Simulation summary

Calculations on a Cl dopant on an O site in bixbyite yttrium oxide (charge -1, spin 1, about C1 symmetry, nucleus: Y with 6 O at 2.23 to 2.36 Å, 5.45 Å from the atom with the most spin) with HSE06 (remark: hardly checked against measurements for such a metal; the orbital term is left out, and may be large; the isotropic part lacks core polarization) yield a smallest-magnitude principal value of the ⁸⁹Y hyperfine tensor of -8.01 MHz, a ⁸⁹Y HFC principal value (middle in magnitude) of -8.45 MHz and a largest-magnitude principal value of the ⁸⁹Y hyperfine tensor of -12.2 MHz.